r2SCAN+U predicts that Cs2F6MnNa (C2/m) has a specific heat capacity at constant volume cV (T = 298 K) of 0.487 J/(g K).

r2SCAN+rVV10 gives Ac2CeRb3S6 (C2/m) a specific heat capacity at constant volume cV (T = 298 K) of 0.274 J/(g K).

r2SCAN+rVV10 predicts that S2TeY2 (Immm) has a specific heat capacity at constant volume cV (T = 298 K) of 0.315 J/(g K).

r²SCAN predicts that Rb2Cu2TiS4 (P42/mcm) has a specific heat capacity at constant volume cV (T = 298 K) of 0.435 J/(g K).

r²SCAN gives Mg3N2 (Ia-3) a specific heat capacity at constant volume cV (T = 298 K) of 0.912 J/(g K).

r²SCAN gives Cu2Ga2Se3Te (C2) a specific heat capacity at constant volume cV (T = 298 K) of 0.301 J/(g K).

r2SCAN+rVV10 predicts that LiBrO4·3H2O (P63mc) has a specific heat capacity at constant volume cV (T = 298 K) of 1.07 J/(g K).

r²SCAN predicts that CuCdVO4 (Cmcm) has a specific heat capacity at constant volume cV (T = 298 K) of 0.473 J/(g K).